Calculated properties

Compound & Space group & System & Method & z − z$_{bulk}$ (z along the outward surface normal) [Å] & Displacement parallel to the surface from the ideal bulk site [Å] & Bader charge [e] & Nearest Cu–Zn separation [Å] \\
\hline
Cu1 Zn1 & Pm$\bar{3}$m & (110) surface plane, 16.5 Å slab model cleaved across an interlayer gap of 2.06 Å, relaxed with (1×1) periodicity, each face ending in Cu and Zn, Cu atom 0.18 Å deeper than the atom nearest the vacuum & r²SCAN & -0.07 & 0.00 & -0.20 & 2.492 \\